Calculated properties

* Al3GaP4 (space group P-43m), +1.6% biaxial strain in the (111) plane, other dimensions held: GW (G0W0@PBEsol) calculated energy gap 2.2 eV
* La2ScInO6 (space group P21/c, no. 14), [010]–[001] shear strain: +1.12%: LAK calculated energy gap 4.5 eV
* ZnIn2SiO6 (space group R-3, no. 148): PBEsol calculated energy gap 1.5 eV
* CoFeCTe (space group Pmn21, no. 31): revPBE calculated energy gap 0.0 eV
* 2H-SiGe: PBEsol calculated energy gap 0.4 eV [experiment: Si0.5Ge0.5 (alloy, amorphous): optical gap = 1.45 eV (film, hydrogenated a-Si,Ge:H, about 50 at.% Ge, glow discharge, Tauc plot)]
* YSc2In3N6 (space group Cm, no. 8), +2.4% equibiaxial strain in (001): HSE03 calculated energy gap 2.0 eV
* Ga2NP (space group P3m1, no. 156): HSE06 calculated energy gap 0.0 eV
* GeSSe, nanosheet: PW91 (remark: doubtful: the gap is so narrow that the bands may be crossed or inverted) calculated energy gap 0.1 eV